Simulation summary

amorphous indium-gallium oxide (1:2 In:Ga), O atom (bonded to 3 Ga at 1.84 to 2.04 Å), defect-free, melt-quenched sample 8 by HSE06 on r²SCAN geometries (remark: such values missed their lab check; a learned potential made the glass) -> electric quadrupole coupling constant C_Q of the O-17 nucleus 4.34 MHz